DFT results

At the r²SCAN+rVV10 level, palladium at the rhodium position (next to 3 Ir and 9 Rh) in Ir-Rh compound IrRh₄ (R-3m) (1 in 28) (remark: doubtful: it includes the strain energy of another functional's geometry) shows a substitution energy E_sub of 0.37 eV.
According to r2SCAN, Bi substituting for S (next to 1 Co and 3 Ni) in FeCoNi4S8 (I-4m2) (1 in 16) has a substitution energy E_sub of 1.47 eV.
According to HSE06, phosphorus at the oxygen position (next to 1 Mg and 3 Nb) in magnesium niobium oxide Mg₃Nb₆O₁₁ (P-3m1) (1 in 22) has a substitution energy E_sub of 5.63 eV.
At the HSE06 level, In substituting for Sn in Ta5VSn2 (P-4m2) (1 in 8) (remark: doubtful: it includes the strain energy of another functional's geometry) shows a substitution energy E_sub of 0.90 eV.